interstitial O near the interface of SiO2 on 4H-SiC(11-20), 0.4 Å into the amorphous SiO2 from interface 2, bonded to 1 C + 2 Si at charge 0, bonded to 2 Si at charge -2 / HISS (remark: one site in one model; shallow levels aren't counted; its rebonding leaves an atom further out short of a bond; its depth differs with its charge) / stable charge with the Fermi level at the VBM of 4H-SiC 0.00 e / stable charge with the Fermi level at the CBM of 4H-SiC -2 e